PBEsol run on CaCd2Mg (space group Fm-3m) finished: minimum eigenvalue of the electron-phonon resistivity tensor ρ_e-ph at 300 K = 14.82 uOhm cm, ratio of the largest to the smallest principal resistivity = 1.00, resistivity of a square wire of width 8 nm at 300 K = 24.7 uOhm cm
PBEsol run on Fe2MnSi (space group P4/mmm) finished: minimum eigenvalue of the electron-phonon resistivity tensor ρ_e-ph at 300 K = 30.68 uOhm cm, average phonon-limited current spin polarization = 6 %, absolute value of the average spin polarisation of the phonon-limited current = 6 %, highest spin polarisation of the phonon-limited conductivity along any direction = 9 %
PBEsol run on CTi6 (space group R-3m) finished: minimum eigenvalue of the electron-phonon resistivity tensor ρ_e-ph at 300 K = 46.53 uOhm cm, ratio of the largest to the smallest principal resistivity = 3.68, phonon contribution to the electrical resistivity at 77 K (Ziman formula) = 9.59 uOhm cm, phonon-limited temperature coefficient of resistivity α (300 K) = 0.37 % per K, electron momentum relaxation time at 300 K (Drude model) = 7.6 fs, DFT-PBEsol intraband plasma frequency = 3.24 eV
PBEsol run on Al2GaLi4Zn (space group P-4m2) finished: minimum eigenvalue of the electron-phonon resistivity tensor ρ_e-ph at 300 K = 7.48 uOhm cm, ratio of the largest to the smallest principal resistivity = 1.05, phonon contribution to the electrical resistivity at 77 K (Ziman formula) = 0.81 uOhm cm, phonon-limited temperature coefficient of resistivity α (300 K) = 0.40 % per K, electron momentum relaxation time at 300 K (Drude model) = 20.7 fs, DFT-PBEsol intraband plasma frequency = 5.58 eV
r2SCAN run on Ni2Zn3 (space group P4/m) finished: minimum eigenvalue of the electron-phonon resistivity tensor ρ_e-ph at 300 K = 4.61 uOhm cm, ratio of the largest to the smallest principal resistivity = 2.41, electrical resistivity due to phonon scattering at 77 K, calculated with Ziman's formula and the r2SCAN functional = 1.19 uOhm cm, r2SCAN relative temperature coefficient of the electron-phonon resistivity, d(ln ρ)/dT, at 300 K = 0.36 % per K, Drude relaxation time at 300 K (r2SCAN) = 18.4 fs, ħω_p (r²SCAN) = 5.94 eV
r2SCAN run on H3Li3Pd (space group P4/nmm) finished: minimum eigenvalue of the electron-phonon resistivity tensor ρ_e-ph at 300 K = 10.10 uOhm cm
PBEsol run on Y3As2Te (space group P-3m1) finished: minimum eigenvalue of the electron-phonon resistivity tensor ρ_e-ph at 300 K = 14.84 uOhm cm, ratio of the largest to the smallest principal resistivity = 2.72, phonon contribution to the electrical resistivity at 77 K (Ziman formula) = 2.81 uOhm cm, phonon-limited temperature coefficient of resistivity α (300 K) = 0.363 % per K, electron momentum relaxation time at 300 K (Drude model) = 21.3 fs, DFT-PBEsol intraband plasma frequency = 3.49 eV
PBEsol run on N2ScTi (space group R-3m) finished: minimum eigenvalue of the electron-phonon resistivity tensor ρ_e-ph at 300 K = 12.53 uOhm cm, ratio of the largest to the smallest principal resistivity = 1.09, phonon contribution to the electrical resistivity at 77 K (Ziman formula) = 0.56 uOhm cm, phonon-limited temperature coefficient of resistivity α (300 K) = 0.50 % per K, electron momentum relaxation time at 300 K (Drude model) = 10.7 fs, DFT-PBEsol intraband plasma frequency = 5.86 eV
PBEsol run on Cu6Sb (space group P4/mmm) finished: minimum eigenvalue of the electron-phonon resistivity tensor ρ_e-ph at 300 K = 6.05 uOhm cm, ratio of the largest to the smallest principal resistivity = 1.34, phonon contribution to the electrical resistivity at 77 K (Ziman formula) = 1.42 uOhm cm, phonon-limited temperature coefficient of resistivity α (300 K) = 0.35 % per K, electron momentum relaxation time at 300 K (Drude model) = 12.9 fs, DFT-PBEsol intraband plasma frequency = 7.22 eV
PBEsol run on AuCu3-type In3Y (space group Pm-3m) finished: minimum eigenvalue of the electron-phonon resistivity tensor ρ_e-ph at 300 K = 12.78 uOhm cm, ratio of the largest to the smallest principal resistivity = 1.00, resistivity of a square wire of width 8 nm at 300 K = 27.9 uOhm cm
PBEsol run on H3Sc2 (space group P-4m2) finished: minimum eigenvalue of the electron-phonon resistivity tensor ρ_e-ph at 300 K = 24.73 uOhm cm, ratio of the largest to the smallest principal resistivity = 1.18, phonon contribution to the electrical resistivity at 77 K (Ziman formula) = 2.85 uOhm cm, phonon-limited temperature coefficient of resistivity α (300 K) = 0.42 % per K, electron momentum relaxation time at 300 K (Drude model) = 19.1 fs, DFT-PBEsol intraband plasma frequency = 3.13 eV
r2SCAN run on SrMg4Ga (space group Cmcm) finished: minimum eigenvalue of the electron-phonon resistivity tensor ρ_e-ph at 300 K = 12.30 uOhm cm, ratio of the largest to the smallest principal resistivity = 7.21, electrical resistivity due to phonon scattering at 77 K, calculated with Ziman's formula and the r2SCAN functional = 3.15 uOhm cm, r2SCAN relative temperature coefficient of the electron-phonon resistivity, d(ln ρ)/dT, at 300 K = 0.36 % per K, Drude relaxation time at 300 K (r2SCAN) = 20.0 fs, ħω_p (r²SCAN) = 3.63 eV
PBEsol run on AlYZn (space group P63mc) finished: minimum eigenvalue of the electron-phonon resistivity tensor ρ_e-ph at 300 K = 14.13 uOhm cm, ratio of the largest to the smallest principal resistivity = 3.81, phonon contribution to the electrical resistivity at 77 K (Ziman formula) = 2.67 uOhm cm, phonon-limited temperature coefficient of resistivity α (300 K) = 0.37 % per K, electron momentum relaxation time at 300 K (Drude model) = 38.1 fs, DFT-PBEsol intraband plasma frequency = 2.62 eV
PBEsol run on AlB2-type Al2Th finished: minimum eigenvalue of the electron-phonon resistivity tensor ρ_e-ph at 300 K = 15.22 uOhm cm, ratio of the largest to the smallest principal resistivity = 1.31, phonon contribution to the electrical resistivity at 77 K (Ziman formula) = 2.54 uOhm cm, phonon-limited temperature coefficient of resistivity α (300 K) = 0.376 % per K, electron momentum relaxation time at 300 K (Drude model) = 50.1 fs, DFT-PBEsol intraband plasma frequency = 2.43 eV
PBEsol run on Ti2GaC MAX phase (space group P63/mmc) finished: minimum eigenvalue of the electron-phonon resistivity tensor ρ_e-ph at 300 K = 10.06 uOhm cm, ratio of the largest to the smallest principal resistivity = 4.64, phonon contribution to the electrical resistivity at 77 K (Ziman formula) = 1.41 uOhm cm, phonon-limited temperature coefficient of resistivity α (300 K) = 0.42 % per K, electron momentum relaxation time at 300 K (Drude model) = 24.6 fs, DFT-PBEsol intraband plasma frequency = 3.82 eV
PBEsol run on PbNbSe2 (space group P63/mmc) finished: minimum eigenvalue of the electron-phonon resistivity tensor ρ_e-ph at 300 K = 28.54 uOhm cm, ratio of the largest to the smallest principal resistivity = 3.22, phonon contribution to the electrical resistivity at 77 K (Ziman formula) = 7.29 uOhm cm, phonon-limited temperature coefficient of resistivity α (300 K) = 0.35 % per K, electron momentum relaxation time at 300 K (Drude model) = 7.7 fs, DFT-PBEsol intraband plasma frequency = 4.15 eV
r2SCAN run on ZrGeSi (space group Cmcm) finished: minimum eigenvalue of the electron-phonon resistivity tensor ρ_e-ph at 300 K = 14.89 uOhm cm, ratio of the largest to the smallest principal resistivity = 3.81, electrical resistivity due to phonon scattering at 77 K, calculated with Ziman's formula and the r2SCAN functional = 2.34 uOhm cm, r2SCAN relative temperature coefficient of the electron-phonon resistivity, d(ln ρ)/dT, at 300 K = 0.386 % per K, Drude relaxation time at 300 K (r2SCAN) = 21.9 fs, ħω_p (r²SCAN) = 3.31 eV
PBEsol run on As2NaPt2Y (space group P63/mmc) finished: minimum eigenvalue of the electron-phonon resistivity tensor ρ_e-ph at 300 K = 39.43 uOhm cm, ratio of the largest to the smallest principal resistivity = 5.66, phonon contribution to the electrical resistivity at 77 K (Ziman formula) = 11.78 uOhm cm, phonon-limited temperature coefficient of resistivity α (300 K) = 0.34 % per K, electron momentum relaxation time at 300 K (Drude model) = 4.4 fs, DFT-PBEsol intraband plasma frequency = 4.53 eV
PBEsol run on CaGePt (space group I41md) finished: minimum eigenvalue of the electron-phonon resistivity tensor ρ_e-ph at 300 K = 80.37 uOhm cm, ratio of the largest to the smallest principal resistivity = 1.14, phonon contribution to the electrical resistivity at 77 K (Ziman formula) = 17.24 uOhm cm, phonon-limited temperature coefficient of resistivity α (300 K) = 0.35 % per K, electron momentum relaxation time at 300 K (Drude model) = 6.1 fs, DFT-PBEsol intraband plasma frequency = 3.09 eV
PBEsol run on Mg2Pd2Sr (space group I4/mmm) finished: minimum eigenvalue of the electron-phonon resistivity tensor ρ_e-ph at 300 K = 5.17 uOhm cm, ratio of the largest to the smallest principal resistivity = 1.38, phonon contribution to the electrical resistivity at 77 K (Ziman formula) = 1.15 uOhm cm, phonon-limited temperature coefficient of resistivity α (300 K) = 0.357 % per K, electron momentum relaxation time at 300 K (Drude model) = 28.2 fs, DFT-PBEsol intraband plasma frequency = 5.23 eV
PBEsol run on ZrGe (space group Pnma) finished: minimum eigenvalue of the electron-phonon resistivity tensor ρ_e-ph at 300 K = 22.21 uOhm cm, ratio of the largest to the smallest principal resistivity = 1.13, phonon contribution to the electrical resistivity at 77 K (Ziman formula) = 3.20 uOhm cm, phonon-limited temperature coefficient of resistivity α (300 K) = 0.37 % per K, electron momentum relaxation time at 300 K (Drude model) = 35.6 fs, DFT-PBEsol intraband plasma frequency = 2.39 eV
PBEsol run on CaP2Tc2 (space group I4/mmm) finished: minimum eigenvalue of the electron-phonon resistivity tensor ρ_e-ph at 300 K = 14.49 uOhm cm, ratio of the largest to the smallest principal resistivity = 5.07, resistivity of a square wire of width 8 nm at 300 K = 23.1 uOhm cm
PBEsol run on CuSiY (space group P-6m2) finished: minimum eigenvalue of the electron-phonon resistivity tensor ρ_e-ph at 300 K = 22.90 uOhm cm, ratio of the largest to the smallest principal resistivity = 1.58, phonon contribution to the electrical resistivity at 77 K (Ziman formula) = 4.89 uOhm cm, phonon-limited temperature coefficient of resistivity α (300 K) = 0.36 % per K, electron momentum relaxation time at 300 K (Drude model) = 6.9 fs, DFT-PBEsol intraband plasma frequency = 4.83 eV
PBEsol run on Ir2LuSc (space group Fm-3m) finished: minimum eigenvalue of the electron-phonon resistivity tensor ρ_e-ph at 300 K = 4.20 uOhm cm, ratio of the largest to the smallest principal resistivity = 1.00, phonon contribution to the electrical resistivity at 77 K (Ziman formula) = 0.78 uOhm cm, phonon-limited temperature coefficient of resistivity α (300 K) = 0.356 % per K, electron momentum relaxation time at 300 K (Drude model) = 76.3 fs, DFT-PBEsol intraband plasma frequency = 3.91 eV
r2SCAN run on OZr3 (space group R-3c) finished: minimum eigenvalue of the electron-phonon resistivity tensor ρ_e-ph at 300 K = 35.82 uOhm cm
PBEsol run on Co3GeMnTi (space group P3m1) finished: minimum eigenvalue of the electron-phonon resistivity tensor ρ_e-ph at 300 K = 35.12 uOhm cm, average phonon-limited current spin polarization = 100 %, absolute value of the average spin polarisation of the phonon-limited current = 100 %, highest spin polarisation of the phonon-limited conductivity along any direction = 100 %
PBEsol run on Mo2ReV (space group Fm-3m) finished: minimum eigenvalue of the electron-phonon resistivity tensor ρ_e-ph at 300 K = 8.43 uOhm cm, ratio of the largest to the smallest principal resistivity = 1.00, resistivity of a square wire of width 8 nm at 300 K = 18.7 uOhm cm
PBEsol run on AlLiMgPd (space group F-43m) finished: minimum eigenvalue of the electron-phonon resistivity tensor ρ_e-ph at 300 K = 5.47 uOhm cm, ratio of the largest to the smallest principal resistivity = 1.00, phonon contribution to the electrical resistivity at 77 K (Ziman formula) = 0.72 uOhm cm, phonon-limited temperature coefficient of resistivity α (300 K) = 0.39 % per K, electron momentum relaxation time at 300 K (Drude model) = 15.7 fs, DFT-PBEsol intraband plasma frequency = 7.55 eV
r2SCAN run on Ti2InC (space group P63/mmc) finished: minimum eigenvalue of the electron-phonon resistivity tensor ρ_e-ph at 300 K = 8.74 uOhm cm, ratio of the largest to the smallest principal resistivity = 4.82, electrical resistivity due to phonon scattering at 77 K, calculated with Ziman's formula and the r2SCAN functional = 1.05 uOhm cm, r2SCAN relative temperature coefficient of the electron-phonon resistivity, d(ln ρ)/dT, at 300 K = 0.43 % per K, Drude relaxation time at 300 K (r2SCAN) = 31.4 fs, ħω_p (r²SCAN) = 3.62 eV
PBEsol run on BRh3Th (space group Pm-3m) finished: minimum eigenvalue of the electron-phonon resistivity tensor ρ_e-ph at 300 K = 11.62 uOhm cm, ratio of the largest to the smallest principal resistivity = 1.00, phonon contribution to the electrical resistivity at 77 K (Ziman formula) = 1.89 uOhm cm, phonon-limited temperature coefficient of resistivity α (300 K) = 0.376 % per K, electron momentum relaxation time at 300 K (Drude model) = 65.8 fs, DFT-PBEsol intraband plasma frequency = 2.53 eV
PBEsol run on RhIn2 (space group Fm-3m) finished: minimum eigenvalue of the electron-phonon resistivity tensor ρ_e-ph at 300 K = 7.62 uOhm cm, ratio of the largest to the smallest principal resistivity = 1.00, phonon contribution to the electrical resistivity at 77 K (Ziman formula) = 1.48 uOhm cm, phonon-limited temperature coefficient of resistivity α (300 K) = 0.35 % per K, electron momentum relaxation time at 300 K (Drude model) = 12.6 fs, DFT-PBEsol intraband plasma frequency = 7.15 eV
PBEsol run on CNNb2 (space group P-6m2) finished: minimum eigenvalue of the electron-phonon resistivity tensor ρ_e-ph at 300 K = 14.60 uOhm cm, ratio of the largest to the smallest principal resistivity = 2.90, phonon contribution to the electrical resistivity at 77 K (Ziman formula) = 1.19 uOhm cm, phonon-limited temperature coefficient of resistivity α (300 K) = 0.464 % per K, electron momentum relaxation time at 300 K (Drude model) = 13.0 fs, DFT-PBEsol intraband plasma frequency = 4.49 eV